{"compound": "IrLa₂Y", "space_group": "Pnma", "method": "r2SCAN", "E_f [eV atom⁻¹]": -0.5}
{"compound": "ordered W₀.₅Mo₀.₅O₃", "space_group": "P3m1", "method": "r2SCAN", "cell volume per atom [A^3/atom]": 15}
{"compound": "CsIrO₃", "space_group": "P6₃/mmc", "method": "r2SCAN", "shear modulus of elasticity [GPa]": 16, "modulus of elasticity [GPa]": 42}
{"compound": "PtW", "space_group": "P4/mmm", "method": "PBEsol", "theoretical bandgap [eV]": 0.0}
{"compound": "CoTa₂F₁₂·2H₂O", "space_group": "P1̄", "method": "r2SCAN+U+rVV10", "shear modulus of elasticity [GPa]": 11, "modulus of elasticity [GPa]": 27}
{"compound": "Hf₃N₂Sn", "space_group": "P6₃/mmc", "method": "r2SCAN", "shear modulus of elasticity [GPa]": 112, "modulus of elasticity [GPa]": 280}
{"compound": "GdInTeO6", "space_group": "P321", "method": "BEEF-vdW", "cell volume per atom [A^3/atom]": 14}
{"compound": "Mg₂Mo₃N₁₀Si₂Ta₂", "space_group": "R3m", "method": "r2SCAN", "net magnetization [μ_B/atom]": 0.0}
{"compound": "IrMo₃(321) slab", "space_group": "Pm3̄n", "method": "r2SCAN", "WF [eV]": 4.3}
{"compound": "GdLiMg₅O₁₂Sr₅", "space_group": "P1̄", "method": "r2SCAN", "E_f [eV atom⁻¹]": -2.9}
{"compound": "bismuthinite (Bi2S3)", "space_group": "Pnma", "method": "an optimally tuned hybrid with spin-orbit coupling", "theoretical bandgap [eV]": 1.4, "observed": "band gap = 1.3 eV (orthorhombic)"}
{"compound": "BeAl2SiN4", "space_group": "C2221", "method": "r2SCAN", "bulk modulus B [GPa]": 208}
{"compound": "LiLaYTiO5Cl", "space_group": "P4/nmm", "method": "r2SCAN+rVV10", "cell volume per atom [A^3/atom]": 14}
{"compound": "Al₃NiZr₂", "space_group": "R3̄m", "method": "r2SCAN", "E_f [eV atom⁻¹]": -0.6}
{"compound": "Al₃Co₄Fe", "space_group": "P4/mmm", "method": "r2SCAN", "E_f [eV atom⁻¹]": -0.4}
{"compound": "Ca₂O₁₀PbSi₂Sn", "space_group": "P2₁/m", "method": "HSE06", "theoretical bandgap [eV]": 3.1}
{"compound": "ThTaN3", "space_group": "R3c", "method": "r2SCAN", "bulk modulus B [GPa]": 208}
{"compound": "AlCa", "space_group": "Pnma", "method": "r2SCAN", "average vacancy-set energy [eV]": 1.61}
{"compound": "ordered BeSiSb₀.₂₅As₁.₇₅", "space_group": "P1", "system": "Hᵢ", "method": "the study of a defect (r2SCAN, against HSE06's band edges)", "E_form (mid-gap Fermi level, growth conditions favoring the defect) [eV]": 1.74}
{"compound": "Na5WSbS8", "space_group": "I-4", "method": "HSE06", "theoretical bandgap [eV]": 2.7}
{"compound": "Hf₅Si₃", "space_group": "P6₃/mcm", "method": "r2SCAN", "average vacancy-set energy [eV]": 2.26}
{"compound": "BiGeSe2I", "space_group": "C2/m", "method": "r2SCAN+D4", "energy barrier for interlayer sliding [meV Å⁻²]": 13.02}
{"compound": "Ag₁₄Ga₆In₇IrO₂₈", "space_group": "P3̄", "method": "r2SCANh", "E_f [eV atom⁻¹]": -1.2}
{"compound": "Ag₄LiS₁₀Tl₅", "space_group": "Pc", "method": "r2SCAN+rVV10", "shear modulus of elasticity [GPa]": 12, "modulus of elasticity [GPa]": 34}
{"compound": "ordered Ba₀.₇₅Sr₀.₂₅O₂", "space_group": "Cmmm", "system": "element: O", "method": "an NMR calculation (GIPAW in r2SCAN-L, calibrated on measured shifts)", "mean δ_iso(¹⁷O) [ppm]": 292}
{"compound": "LiS₆Se₂TaW₃", "space_group": "P6₃/mmc", "method": "r2SCAN", "net magnetization [μ_B/atom]": 0.0}
{"compound": "Ga₁₈Se₁₇", "space_group": "C2/m", "method": "r2SCAN+rVV10", "net magnetization [μ_B/atom]": 0.0}
{"compound": "Bi₇O₃₂TlV₈", "space_group": "P2", "method": "r2SCAN", "mass density [g/cm³]": 6.80, "energy relative to competing phases [meV atom⁻¹]": 17, "cohesive energy [eV atom⁻¹]": 5.11}
{"compound": "CaHf3N4", "space_group": "P63/mmc", "method": "r2SCAN", "net magnetization [μ_B/atom]": 0.0}
{"compound": "Au₃Ca₂CuSi₄Y₂(011̄2) slab", "space_group": "P3̄m1", "method": "r2SCAN", "surface energy [J m-2]": 1.2}
{"compound": "Ru2GaGe", "space_group": "P4/mmm", "method": "r2SCAN", "E_f [eV atom⁻¹]": -0.3}
{"compound": "Ga₂O₄Sr", "space_group": "Pnma", "method": "r2SCAN", "mass density [g/cm³]": 6.26, "energy relative to competing phases [meV atom⁻¹]": 95, "cohesive energy [eV atom⁻¹]": 5.02}